We ran r2SCAN meta-GGA on IrSn2 [Cmce] and found that its interband ε2 (3 eV) is 18 and its interband ε2 (5 eV) is 15.
When Zn2Pt2ZrMg [P-3m1] is calculated with r2SCAN meta-GGA, the interband ε2 (3 eV) is 13 and the interband ε2 (5 eV) is 9.5.
When SrYCuSi3 [Fmmm] is calculated with r2SCAN meta-GGA, the interband ε2 (3 eV) is 14 and the interband ε2 (5 eV) is 8.7.
When Bi2InCs2 [C2/m] is calculated with r2SCAN+rVV10, the interband ε2 (0.5 eV) is 6.5, the interband ε2 (0.75 eV) is 5.0, the interband ε2 (1 eV) is 5.1, the interband ε2 (1.25 eV) is 7.2, the interband ε2 (1.5 eV) is 8.1 and the interband ε2 (2 eV) is 9.1.